First-principles data

- CaCuO2 (Cmmm): r²SCAN DOS near EF (about ±0.4 eV) 0.177 states/eV per atom
- MgZn3Sn4As8 (#1): HSE lowest zone-centre optic mode frequency (negative when imaginary) 49.27 cm⁻¹
- stannite copper cadmium tin sulfide, +3.6% uniaxial strain along [100], other dimensions held: r²SCAN strain energy 7.705 meV/atom, uniaxial stress σ (positive in tension) 3.180 GPa
- TiRh5 (Cmmm), at 15 GPa: optB88-vdW DOS near EF (about ±0.2 eV) 1.031 states/eV per atom
- MoWRh6 (#187): r²SCAN formation energy from the elements -0.27 eV/atom
- AlGa3GeSb2Te (Cm): r²SCAN electron effective mass 0.13 m0
- Hf2ZrGeO8 (#21): GW (G0W0 from PBEsol) calculated direct gap Eg,dir 5.736 eV
- InZn (Fd-3m): HISS+SOC (remark: doubtful) average Fermi velocity 15.40 10⁵ m/s